When Cd3HgS3Te in R3m is calculated with HSE06 hybrid DFT, the volume is 27.8 Å³ per atom.